| formula | system | functional | remark | result |
|---|---|---|---|---|
| hydroxylated α-cristobalite SiO$_2$(101) with 4.9 single silanols per nm² | reaction O-MoCl4* + H2 → O-MoHCl3* + HCl (co-reactant's ligand exchange; following O-H* + MoCl5 → O-MoCl4* + HCl; the grafted Mo is bonded to one O of the surface), 1.63 nm² cell | RPBE//r2SCAN+rVV10 | r2SCAN+rVV10 missed its lab check on barriers | E$_a$ from the adsorbed state 1.14 eV; E$_{TS}$ − E(separated reactants) 1.17 eV; reverse barrier from the adsorbed products 0.28 eV; overall barrier height, largest energy difference between any state and a later, higher one, counting desorption 1.17 eV |
| Si$_{0.5}$Ge$_{0.5}$(100)-(2×1) slab with every dimer atom bonded to a single H | etch step F2(g) → F (on a further Si) + F (on its neighbour Si), with the surface's Si-Si and Ge-Si parted (the first reaction of F2 near the Ge-Si back bond of (*Si)2(*SiH)GeH), at a site where one Si atom starts bonded to Si at 2.36, Si at 2.36, Si at 2.39, Ge at 2.41 Å, 1.22 nm² cell | r2SCAN+rVV10 | this method missed its lab check on barriers; another bond may react more easily; no saddle was found; one random arrangement of the alloy | reaction barrier with respect to the path's starting point 0.00 eV |
| H-terminated Si(100)-(2×1), one H per dimer atom | etch step (*Ge)2(*SiH)SiF + HF(g) → (*Ge)(*SiH)SiF2 + *GeH (HF breaking the Si-Ge back bond; Ge in place of two of the site's Si neighbours), 1.18 nm² cell | RPBE//r2SCAN+rVV10 | r2SCAN+rVV10 missed its lab check on barriers | E$_a$ from the adsorbed state 1.52 eV; E$_{TS}$ − E$_{separated}$ reactants 1.46 eV; backward reaction barrier 1.70 eV |
| amorphous Al2O3 with 7.2 OH per nm² | reaction Ru(cymene)(chd) → Ru(cymene)* + chd (Ru(cymene)(chd) = (1,3-cyclohexadiene)(p-cymene)ruthenium), 1.11 nm² cell | optB88-vdW//r2SCAN+rVV10 | r2SCAN+rVV10 missed its lab check on barriers; a lower path may exist; crowded by its periodic images; includes a surface proton's move; one patch of a glass that a learned potential made; the products lie above the transition state; the saddle may be that of another motion; the slab has a lower form | activation barrier relative to the adsorbed state 1.35 eV |
| a-Si$_3$N$_4$ with an areal density of 4.3 per nm² for NH$_2$ and 4.3 per nm² for NH | reaction NH2* + Si(OH)(OtBu)3 → C12H27O4Si* + NH3 (Si(OH)(OtBu)3 = tris(tert-butoxy)(hydroxy)silane), 1.16 nm² cell | optB88-vdW//r2SCAN+rVV10 | r2SCAN+rVV10 missed its lab check on barriers; a lower path may exist; crowded by its periodic images; its edge-sharing tetrahedra may be unusually reactive; one patch of a glass that a learned potential made; the slab has a lower form | activation barrier relative to the adsorbed state 1.12 eV; energy of the transition state with respect to the separated reactants -0.56 eV |
| aminated monoclinic HfO$_2$(001) surface carrying 3.8 μ-NH$_2$ and 3.8 μ-OH groups per nm² | etch step *Hf + *NH2 + HCl(g) + H2O(g) → *Hf-Cl + H2O(g) + NH3(g) (HCl turning NH2 into NH3, with H2O as the proton's relay), 1.06 nm² cell | RPBE//r2SCAN+rVV10 | not checked against measurements; a barrierless path may exist; a lower path may exist; the barrier may be largely the molecule's release from another site; the surface is metastable, as it has a lower form | E$_a$ from the adsorbed state 0.40 eV; E$_{TS}$ − E$_{separated}$ reactants 0.29 eV; reverse barrier from the adsorbed products 1.21 eV |